First-principles data

r2SCAN+rVV10 gives Sr:HfO2, monoclinic P21/c, with Sr on 3.12% of cation sites, compensating V_O on 1.56% and uncompensated V_O on 3.12% of O sites (fully relaxed Hf31SrO61 supercell, one special quasi-random structure) an average AIM (Bader) charge of Sr of 1.52 e, an average AIM (Bader) charge of Hf of 2.64 e and an average AIM (Bader) charge of O of -1.37 e. r2SCAN+rVV10 gives monoclinic (P21/c) Hf0.5Zr0.5O2 with Sr on 3.12% of the cation sites and W on 3.12% of the cation sites (stress-free, one quasi-random Hf15Zr15SrWO64 cell) an average AIM (Bader) charge of Sr of 1.58 e, an average AIM (Bader) charge of Hf of 2.72 e, an average AIM (Bader) charge of Zr of 2.68 e, an average AIM (Bader) charge of W of 3.13 e and an average AIM (Bader) charge of O of -1.34 e.